PtCs2Cl2Br2 in Pmm2, -1% biaxial strain in the (001) plane by HSE06 -> calculated minimum direct band gap 3.369 eV, strain-induced change in total energy 0.551 meV atom⁻¹, average in-plane stress (σ_xx + σ_yy)/2 (tensile > 0) -0.219 GPa